{"compound": "MnIr3Al2(10-10) surface", "space_group": "P-3m1, No. 164", "system": "film 14.7 angstroms in thickness", "method": "r²SCAN", "net magnetic moment [μB per atom]": 0.7}